MoOF adsorbate on Mo(110)
functional: optB88-vdW//rev-vdW-DF2
remark: the same calculation in rev-vdW-DF2 missed its lab check
E_ad (negative = bound): -5.54 eV
E_form using solid Mo and HF, H2O and H2 gases as references: -2.29 eV

half-Heusler MgPtSb (F-43m), r2SCAN structure
functional: r²SCAN + SOC
resistivity–mean free path product, constant-λ approximation: 12.5 ×10⁻¹⁶ Ω m²

2H-WSe2, interstitial Co atom
functional: r²SCAN+rVV10
Bader charge of the Co atom in charge state +1: 0.54 e
Bader charge of the Co atom in charge state 0: 0.33 e
Bader charge of the Co atom in charge state -1: 0.19 e

CoSi (P213), free-standing 1.24 nm thick (110) film, 24 atomic layers, both faces Si-terminated and cut 0.58 Å above the next Co/Si layer, 300 K, current along [1-10]
functional: r2SCAN
remark: not checked against measurements; magnetic here, unlike the bulk, perhaps spuriously; functionals differ widely on its moments
ballistic conductance normalised to width: 2.10 G₀/nm
ballistic conductance per unit cross-sectional area: 0.132 ×10¹⁵ S/m²
specific ballistic conductance (G/A) divided by its bulk value: 2.00
ratio of electrical conductivity to that of the bulk for a common constant relaxation time: 2.25
ratio of majority-spin to total ballistic conductance: 62 %

gas-phase dissociative ionization e⁻ + SnF4(NHMe2) → SnF3(NHMe2) + F⁺ + 2 e⁻
functional: r²SCAN-D4//ωB97X-D3(BJ)
remark: not checked against measurements
thermochemical threshold at 0 K: 22.29 eV

otherwise H-passivated Ge(001)-2×1 surface, reaction SiH3Cl(g) → SiH3* + Cl* (dissociative adsorption) at the two atoms of one dimer (bare Ge and bare Ge), surface supercell of 2.56 nm²
functional: rev-vdW-DF2//r²SCAN+rVV10
remark: r2SCAN+rVV10 missed its lab check on barriers
activation barrier from the adsorbed state: 0.46 eV
relative energy of the transition state (zero = separated reactants): 0.10 eV
reverse barrier height E_b,rev: 1.40 eV
overall energy barrier (largest rise from any state to a later one): 0.46 eV

initially bare amorphous InGaZnO4, after replacing 3.4 O per nm² by 2 Cl each, reaction O(surface) + 2 HCl(g) → 2 Cl(surface) + H2O(g), 1.16 nm² cell
functional: HSE06//r²SCAN+rVV10
remark: not checked against measurements; a rebuilt layer, which a real surface needn't reach; one patch of a glass that a learned potential made
mean differential reaction energy over the range from zero to this coverage: -2.19 eV
average reaction energy from 1.7 per nm² to this coverage: -1.72 eV

isolated neutral Kr–Pt atom pair, lowest electronic state found, interaction energy divided by the bare nuclear Coulomb repulsion
functional: scalar-relativistic r²SCAN
remark: not checked against measurements; lacks spin-orbit coupling, which matters here
φ(r = 1.8 Å): 0.000210
φ(r = 2 Å): 6.08e-05
φ(r = 2.2 Å): 8.41e-06
φ(r = 2.4 Å): 5.3e-07
φ(r = 2.6 Å): 2.14e-06

SrRu2As2 (I4/mmm), after r2SCAN structural relaxation
functional: r²SCAN + SOC
resistivity–mean free path product for transport along a, constant-λ approximation: 22.6 ×10⁻¹⁶ Ω m²
resistivity–mean free path product for transport along c, constant-λ approximation: 23.7 ×10⁻¹⁶ Ω m²
ρ×λ figure of merit (constant mean free path, from the isotropic average of the conductivity tensor): 23.0 ×10⁻¹⁶ Ω m²

dissociative electron attachment to gas-phase CoCl2(OH) yielding Cl⁻ and CoCl(OH)
functional: r²SCAN-D4//ωB97X-D3(BJ)
remark: not checked against measurements
thermochemical threshold at 0 K: -0.90 eV

MgO (Fm-3m), vacancy of Mg next to a vacancy of O, charge +1, spin 1/2, about C4v symmetry, nucleus: O with 5 Mg at 2.02 to 2.06 Å, 3.07 Å from the atom with the most spin, mean of 4 alike
functional: HSE06
isotropic hyperfine interaction with the oxygen-17 nucleus: -2.45 MHz
¹⁷O anisotropic hfi parameter (A∥ − a)/2: -4.05 MHz
nuclear quadrupole coupling constant of ¹⁷O: -0.87 MHz
asymmetry parameter η: 0.66
integrated spin magnetization in the atom's Voronoi volume: 0.022 electrons
s-orbital spin population in the atom's PAW sphere: 0.001 electrons

bare copper(111), reaction HfCl4 → HfCl3* + Cl* at a full inhibitor layer of hexafluoroacetylacetone (enol) (bound by Hhfac → C5HO2F6* + ½ H2; 2.7 per nm²), 10 Pa gas pressure, 1.48 nm² cell
functional: transition-state theory on r²SCAN+rVV10
remark: not checked against measurements; from a constrained structure, not a true saddle; the inhibitors move aside, over an unknown barrier; the product can fall back, so it assumes a further step that takes 1 s; the top may be a constrained point on the way into the layer; with estimated vibrations
log10(net TOF / s⁻¹) at 150 °C, without competing reactions: -2.4
log10(net TOF / s⁻¹) at 250 °C, without competing reactions: -1.7
log10(net TOF / s⁻¹) at 350 °C, without competing reactions: -1.7

phosphosilicate glass with one P to eight Si (modelled as Si32P4O74), reaction P-O + HF → P-F + H-O of one molecule with one P-O bond, at one 1.58 Å bond picked for a low transition state, with the attacked P bonded to 4 O, and the leaving O to 1 P and 1 Si at an angle of 137° to the bond, at the transition state
functional: r²SCAN+rVV10
remark: the glass is a bond-switching model; other bonds change too; the highest of 2 saddles; the H passes by way of another atom; a higher saddle may lie on the way
imaginary normal-mode frequency with the remainder of the glass matrix immobilized: 57 cm-1
distance between the attacked P and the leaving O: 2.24 Å
P–F_mol distance at the attacked P: 1.57 Å
r(F_mol···H_transferred): 3.17 Å
leaving O–transferred H separation: 1.67 Å

missing oxygen atom in amorphous In-Ga-Zn oxide with In, Ga and Zn in the atomic ratio 1:4:1, 174-atom cell, configuration 2
functional: HSE06
remark: a learned potential made the glass; not checked against measurements; the RPA puts such levels lower in energy
E_c − E(+2/0), lowest-energy site for each charge state: 0.11 eV

Ni(dmap)2 adsorbed on Si-terminated NiSi2(111), dmap: 1-dimethylamino-2-propoxide
functional: rev-vdW-DF2
remark: this method missed its lab check on binding energies
harmonic-oscillator adsorption free energy at 10 Pa, 200 °C: -0.02 eV
harmonic-oscillator adsorption free energy at 10 Pa, 300 °C: 0.27 eV
harmonic-oscillator adsorption free energy at 10 Pa, 400 °C: 0.56 eV

zinc-blende GaAs (F-43m), Cd on Ga's site, charge -1
functional: HSE06
diagonal element of the isotropic on-site force-constant matrix of Cd: 7.6 eV/Å²

quartz (SiO2) (P3_221), Si-site vacancy, total magnetic moment 1 μB for q = -3 and 0 μB for q = -4, metastable configuration at q = -3
functional: HISS
remark: an unsure charge correction; this method missed its lab check
trap level E_t − E_v (-3/-4): 5.89 eV
trap depth E_c − E_t (-3/-4): 3.08 eV

Si, complex formed by substitutional Zn and an interstitial Cu atom, charge +1, spin 1, about C3v symmetry, nucleus: Si with 4 Si at 2.36 to 2.37 Å, 3.79 Å from the atom with the most spin, mean of 6 alike
functional: PBEsol on HSE06 geometries
remark: the ground state is unsure; probably depends on the cell's size
integrated spin magnetization in the atom's Voronoi volume: 0.026 electrons

amorphous HfO2 with 6.7×10¹⁴ OH/cm², reaction O-[C3H9Si]* + Hf(NMe2)4 → O-Hf(NMe2)3* + [C3H9Si]NMe2 (Hf(NMe2)4 = tetrakis(dimethylamido)hafnium) at a full inhibitor layer of chlorotrimethylsilane (bound by SiMe3Cl + H* → SiC3H9* + HCl; 2.5 per nm²), less one molecule per cell,, 10 Pa gas pressure, 1.19 nm² cell
functional: transition-state theory on ωB97M-V//r²SCAN+rVV10
remark: not checked against measurements; from a constrained structure, not a true saddle; one patch of a glass that a learned potential made; other bonds change too; with estimated vibrations
log10(net TOF / s⁻¹) at 150 °C, without competing reactions: -5.5
log10(net TOF / s⁻¹) at 250 °C, without competing reactions: -6.0
log10(net TOF / s⁻¹) at 350 °C, without competing reactions: -6.2

Ir (Fm-3m), Co substituting for Ir at the (111) coherent twin boundary
functional: r2SCAN
μ(Co) at the nearest site to the fault plane: 2.03 μ_B
magnetic moment of Co far from the fault: 1.99 μ_B

O/TiN(111) (1 ML in bulk-continuation N sites, 1/3 of the O present as OH), F atom (in F4S, which has no bond to the surface; bonded to S; one of 2 alike) of reacted SF6 (split into F4S (with no bond to the surface) and 2 × F (on Ti)), adsorbate coverage of 1.08 per nm²
functional: r²SCAN+rVV10
remark: an idealized termination; other products may be lower
bond distance R(F–S): 1.56 Å
height above the topmost non-hydrogen atom of the adsorbate-free surface: 4.0 Å

211 MAX phase Nb2AlC, after r2SCAN structural relaxation
functional: r²SCAN + Boltzmann transport with a constant mean free path
remark: not checked against measurements
transverse ordinary magnetoresistance Δρ/ρ_0 (three-axis mean, B × mean free path = 100 T·nm): 0.75 %
transverse ordinary magnetoresistance Δρ/ρ_0 (three-axis mean, B × mean free path = 1000 T·nm): 28 %
longitudinal Lorentz-force magnetoresistance Δρ/ρ_0 (three-axis mean, B × mean free path = 100 T nm): 0.40 %
longitudinal Lorentz-force magnetoresistance Δρ/ρ_0 (three-axis mean, B × mean free path = 1000 T nm): 11 %

Be on Sn's site in free-standing monolayer 1T-SnS2
functional: dielectric-dependent range-separated hybrid r²SCAN
remark: such values missed their lab check
trap level E_t − E_v (0/-2): 2.71 eV
trap depth E_c − E_t (0/-2): 0.87 eV
ε(0/-2) − E_vac: -5.32 eV

reaction in which peracetic acid oxidizes the Ge–Si bond of the SiGe model cluster GeH(SiH3)F–SiH3 in water, 3 extra explicit H2O, [etchant] = 1 M, multistep oxidation pathway
functional: ωB97M-V/C-PCM//B3LYP-D4
remark: this method missed its lab check
Gibbs free energy of the reactant complex relative to the separated reactants at 25 °C: 27.5 kJ mol⁻¹
ΔG‡(TS1) relative to separated reactants (Si–O formation + 3 H transfers, 25 °C): 86.5 kJ mol⁻¹
G(intermediate) − G(separated reactants) with the bond still intact at 25 °C: 81.9 kJ mol⁻¹
Gibbs energy of the second transition state relative to the separated reactants (Ge-O forms, Ge-Si breaks, O-O breaks and H transfer, 25 °C): 95.3 kJ/mol
product-complex free energy at 25 °C, referenced to the free reactants: -428.8 kJ mol⁻¹

Ru (P6_3/mmc), Zn substituting for Ru at the I1 intrinsic stacking fault on (0001)
functional: r2SCAN
Bader charge of Zn at the site nearest the fault plane: 0.31 e
d_min(Zn–X) at the site nearest the fault plane, X = any neighboring atom: 2.684 Å
Bader charge of Zn far from the fault: 0.32 e
shortest bond length of Zn in the bulk-like region away from the fault: 2.661 Å
relaxation volume Ω_rel in the bulk-like region distant from the fault: 0.3 Å^3

YAl3N4 (Cm), substitutional W on the Al site, ordered compound, not a random alloy, Wyckoff site 2a, 4 × N at d_avg = 1.96 Å
functional: HSE06
remark: spin-orbit coupling matters here, and is left out; less sure for a partly filled d or f shell; a charge may not be stable; the host's gap may be too narrow
trap level E_t − E_v (+2/+1): 2.62 eV
trap depth E_c − E_t (+2/+1): 1.12 eV

reaction Al(CH3CH(CH2)CH3)I2* → Al(CH3CH(CH2)CH3)I* + I* on Al-terminated θ-CuAl2(001)
functional: RPBE//rev-vdW-DF2
remark: this method puts whole depositions too far uphill
reaction energy with each species adsorbed separately: 0.03 eV

aqueous conversion of [In(NO3)2(H2O)4]⁺ (octahedral, singlet, ligand bound by 2 O) to [In(NO3)2(H2O)3]⁺ (pentagonal bipyramidal, singlet, ligand bound by 4 O), balanced by liquid water; ligand, in any protonation state: nitrate
functional: PBE0-D3(BJ)/SMD//B3LYP-D4 with no outer waters
remark: not checked against measurements
standard Gibbs free energy change at 25 °C: -4.2 kJ mol⁻¹

W(CH3)3 adsorbate on W(110)
functional: rev-vdW-DF2
remark: this method missed its lab check
formation energy w.r.t. W(s) + CH4(g) + H2(g): 1.56 eV

polar orthorhombic Hf0.5Zr0.5O2 whose cation sites are 6.25% La and 3.12% Ge, with 1.56% of the O sites vacant to compensate, no applied stress, one quasirandom Zr15Hf14La2GeO63 supercell, lowest-energy route found for polarity inversion of 32 f.u., path unconstrained
functional: r²SCAN+rVV10
cell volume per cation at the saddle point: 34.17 Å^3
calculated bandgap (at the transition state): 4.35 eV

an O vacancy near the interface of amorphous Al2O3 on amorphous InGaZnO4, 3.9 Å into the amorphous InGaZnO4 from interface 2, at a site bonded to 3 Ga + 1 Zn
functional: r2SCAN
remark: one site in one model; one charge is only metastable; the glass itself may hold the carrier; not converged with the cell's size; an unsure charge correction; a lower structure may be missing; the same calculation in HSE06 missed its lab check
(+2/0) charge transition level above the VBM of amorphous InGaZnO4: 2.32 eV

amorphous Si3N4 with 4.3 NH2 and 4.3 NH per nm², MoOF4 adsorbed, 1.16 nm² cell
functional: optB88-vdW//r²SCAN+rVV10
remark: not checked against measurements; an electron probably moves on adsorption; one patch of a glass that a learned potential made; the slab has a lower form
non-dissociative adsorption energy (negative if bound): -1.53 eV